Mo$_{2}$N in R$\bar{3}$m, at 2 GPa / HISS (remark: without LO-TO splitting) / highest-frequency Γ mode without LO–TO splitting: 693 cm-1
CuYOS in R$\bar{3}$m / PBEsol (remark: without LO-TO splitting) / highest-frequency Γ mode without LO–TO splitting: 462 cm-1
MnCo2Ga3 in P4/mmm, -2.4% biaxial strain in the (110) plane / r²SCAN (remark: without LO-TO splitting) / highest-frequency Γ mode without LO–TO splitting: 269 cm-1
CaNa$_{2}$GeCl$_{6}$ in R3, at 2 GPa / PBEsol (remark: without LO-TO splitting) / highest-frequency Γ mode without LO–TO splitting: 255 cm-1
SnGe9Si2 in P3m1 / PET-MAD-S 1.6 (machine-learned potential) (remark: without LO-TO splitting) / highest-frequency Γ mode without LO–TO splitting: 381 cm-1
In$_{4}$NAs$_{3}$ in Amm2, -1.5% (001) biaxial strain / HSE06 (remark: without LO-TO splitting) / highest-frequency Γ mode without LO–TO splitting: 450 cm-1
SrLiSb in P-6m2 / PET-OMat-S (machine-learned potential) (remark: without LO-TO splitting) / highest-frequency Γ mode without LO–TO splitting: 369 cm-1
AgSiP in R3m / SOGGA (remark: without LO-TO splitting) / highest-frequency Γ mode without LO–TO splitting: 539 cm-1
Cu$_{4}$K$_{4}$SeS$_{3}$ in Imm2, -1.2% (010) biaxial strain / r²SCAN (remark: without LO-TO splitting) / highest-frequency Γ mode without LO–TO splitting: 333 cm-1
Al$_{2}$AgSc$_{3}$ in P4/mmm / HISS (remark: doubtful: it relaxed to a cell whose proportions differ from the given one's by over 8%; without LO-TO splitting) / highest-frequency Γ mode without LO–TO splitting: 290 cm-1
H3F2 in P1, at 3 GPa / LDA (remark: without LO-TO splitting) / highest-frequency Γ mode without LO–TO splitting: 4051 cm-1
Cu$_{2}$AuSbS$_{4}$ in I$\bar{4}$2m, +2% [001] uniaxial strain / r²SCAN (remark: doubtful: the cell may not be fully relaxed; without LO-TO splitting) / highest-frequency Γ mode without LO–TO splitting: 317 cm-1